Simulation summary

compound & case & functional & V/N$_{cation}$ [Å3] & c/a \\
\hline
layered hexagonal AlN alloyed with Ga and La (12.5% and 12.5% of the cation sublattice, respectively), flat layers imposed & stress-free, one quasi-random Al36Ga6La6N48 cell & r²SCAN+rVV10 & 22.54 & 1.327 \\